Computed values

1. Cu2ZnSnO4 in P-3m1: DFT (PBEsol) enthalpy of formation -0.88 eV/atom
2. CdPb4Se5 in I-4m2: DFT (PBEsol) enthalpy of formation -0.32 eV/atom
3. CdZnPbGeO6 in R3: DFT (PBE) (remark: doubtful: it includes the strain energy of another functional's geometry) enthalpy of formation -1.17 eV/atom
4. CoPd in P63/mmc: PET-OMat-S (machine-learned potential) enthalpy of formation 0.09 eV/atom
5. InGaAs2 in C2, ordered C2 structure: DFT (PBE) enthalpy of formation -0.28 eV/atom
6. Nb3WO8 in C2/m: r2SCAN+D3(BJ)-ATM (remark: doubtful: it includes the strain energy of another functional's geometry) enthalpy of formation -2.57 eV/atom
7. ZrSi3Ge4 in Amm2: LAK (remark: doubtful: it includes the strain energy of another functional's geometry) enthalpy of formation 0.25 eV/atom
8. Ti3TaO8 in P2/m: DFT-LDA (remark: doubtful: it includes the strain energy of another functional's geometry) enthalpy of formation -3.30 eV/atom
9. PbRu2SnO6 in R3: DFT (PBEsol) (remark: doubtful: it includes the strain energy of another functional's geometry) enthalpy of formation -1.03 eV/atom
10. GaB5N4P2 in Amm2: PBE+D3(BJ) enthalpy of formation -0.25 eV/atom
11. CdSiBi2 in P3m1: PET-MAD-S 1.6 (machine-learned potential) enthalpy of formation 0.27 eV/atom
12. SrAl2ZrO6 in R32: SevenNet-0+D3(BJ) (machine-learned potential) enthalpy of formation -3.13 eV/atom
13. Ni4SiTi3 in Pm: DFT (PBEsol) enthalpy of formation -0.53 eV/atom
14. LiNa3O2 in R-3m: DFT (PBEsol) enthalpy of formation -1.14 eV/atom
15. CsTlIF2 in Imm2: r2SCAN+D3(BJ) enthalpy of formation -1.99 eV/atom
16. InBAl2Sb4 in Pmm2: DFT (PBEsol) enthalpy of formation 0.12 eV/atom
17. marcasite-type CrSb2: TPSS (remark: not the ground state; doubtful: it includes the strain energy of another functional's geometry) enthalpy of formation 0.10 eV/atom
18. AlVGe2 in R3m: r2SCAN meta-GGA (remark: doubtful: it includes the strain energy of another functional's geometry) enthalpy of formation 0.24 eV/atom
19. VMn2Si in Fm-3m: BLYP enthalpy of formation -0.36 eV/atom
20. Mg2PtHg in P63/mmc: DFT (PBEsol) enthalpy of formation -0.42 eV/atom
21. TmFeSb3 in Pbcm: DFT (PBE) enthalpy of formation -0.40 eV/atom
22. BaCoNiAs2 in I-4m2: PW91 (remark: doubtful: it includes the strain energy of another functional's geometry) enthalpy of formation -0.57 eV/atom
23. Pd3PtGe2V2 in Pm: vdW-DF (remark: doubtful: it includes the strain energy of another functional's geometry) enthalpy of formation -0.14 eV/atom
24. MgZn2O3 in P3m1, P3m1 ordering, 17% unlike pairs: rSCAN (remark: doubtful: it includes the strain energy of another functional's geometry) enthalpy of formation -2.09 eV/atom
25. Cd2Hg5S7 in R3m: PET-MAD-S 1.6 (machine-learned potential) enthalpy of formation -0.40 eV/atom
26. Li3In in I4/mmm: DFT (PBEsol) enthalpy of formation -0.25 eV/atom
27. V2MnFe in P4/mmm: DFT (PBE) enthalpy of formation -0.22 eV/atom
28. TaW4 in Fmmm: PET-OMat-S (machine-learned potential) enthalpy of formation -0.04 eV/atom
29. GeSiO4 in F-43m: DFT (PBEsol) enthalpy of formation -2.22 eV/atom
30. Ga2Al3BSb6 in P3m1: DFT (PBE) enthalpy of formation 0.04 eV/atom
31. MgAgCu in Imma: DFT (PBE) (remark: doubtful: the cell isn't fully relaxed) enthalpy of formation -0.07 eV/atom
32. TaNbC2 in P-6: PET-MAD-S 1.6 (machine-learned potential) enthalpy of formation -0.32 eV/atom